{"formula": "BH2OC(CH3)(CHC(CH3)(O))* → BHOC(CH3)(CHC(CH3)(O))* + H* on Ir(100)", "xc": "rev-vdW-DF2", "remark": "this method missed its lab check; no saddle was found on the path", "apparent activation energy along the proposed path, relative to the reactant in the gas phase [eV]": -2.33}
{"formula": "reaction Ti(CH3)2Cp2* → Ti(CH3)Cp2* + CH3* on Si-terminated C54-TiSi2(111) precovered with 5.5 I per nm²", "case": "simulation cell of 1.82 nm² in the surface plane", "xc": "r2SCAN+rVV10//rev-vdW-DF2", "remark": "the same calculation in rev-vdW-DF2 missed its lab check on clean surfaces' barriers; any barrier to entering the layer is left out; no saddle, and the path may rise further", "apparent activation energy along the proposed path, relative to the reactant in the gas phase [eV]": -0.59}